Formula & Symmetry & System & Method & Remark & Result \\
\hline
In2La6C & Fm-3m & cadmium substituting for indium (Cd_In), 1 in 8 & r2SCAN & - & density of states within about 0.4 eV of the Fermi level 0.959 states/eV per atom \\
Mn3Fe3Ge2 & P-6m2 & As substituting for Ge (site 1 of 2), 1 in 6 & r²SCAN+rVV10 & - & density of states within about 0.4 eV of the Fermi level 0.714 states/eV per atom; spin polarisation near the Fermi level -35.14 %; largest spin moment on one atom 3.522 μB \\
L12 Ni3Pt & Pm-3m & - & r²SCAN+rVV10 & - & density of states within about 0.4 eV of the Fermi level 1.124 states/eV per atom; spin polarisation near the Fermi level -72.16 %; largest spin moment on one atom 0.894 μB \\
Zr3GeSi & C2/m & In substituting for Si, 1 in 6 & PBEsol & - & density of states within about 0.4 eV of the Fermi level 0.718 states/eV per atom \\
La5RuSn2 & Pbam & - & r²SCAN+D3(BJ)+SOC & - & density of states within about 0.4 eV of the Fermi level 0.805 states/eV per atom \\
B2 GaCo & Pm-3m & scandium substituting for cobalt (Sc_Co), 1 in 16 & r2SCAN & doubtful & density of states within about 0.4 eV of the Fermi level 0.375 states/eV per atom; spin polarisation near the Fermi level 15.03 %; net spin moment of the cell 6.195 μB; largest spin moment on one atom 1.173 μB \\
Al2Ru3B2 & Cmmm & silicon substituting for aluminum (Si_Al), 1 in 10 & HSE06 & doubtful: the cell isn't fully relaxed & density of states within about 0.4 eV of the Fermi level 0.184 states/eV per atom \\
Pd3VTe8 & C2/m & phosphorus substituting for tellurium (P_Te) (site 1 of 3), 1 in 24 & r2SCAN & not the ground state & density of states within about 0.4 eV of the Fermi level 0.520 states/eV per atom; spin polarisation near the Fermi level 19.90 %; net spin moment of the cell 5.758 μB; largest spin moment on one atom 2.062 μB \\
Ga2InAsSb2 & P3m1 & tin substituting for antimony (Sn_Sb) (next to 1 Ga and 3 In), 1 in 8 & revTPSS & - & density of states within about 0.4 eV of the Fermi level 0.118 states/eV per atom \\
Pd5YSi & P4/mmm & nickel substituting for palladium (Ni_Pd) (12-fold site), 1 in 20 & PBEsol & - & density of states within about 0.4 eV of the Fermi level 0.198 states/eV per atom \\
La4AgAl & P4/mmm & neutral Ag-on-La antisite (next to 4 Ag, 1 Al and 9 La), 24-atom cell & r²SCAN+D4 & - & density of states within about 0.4 eV of the Fermi level 0.997 states/eV per atom \\
Al4PtCo2Ru & C2/m & zinc substituting for cobalt (Zn_Co), 1 in 8 & vdW-DF & - & density of states within about 0.4 eV of the Fermi level 0.337 states/eV per atom; spin polarisation near the Fermi level 2.38 %; net spin moment of the cell 1.405 μB; largest spin moment on one atom 0.433 μB \\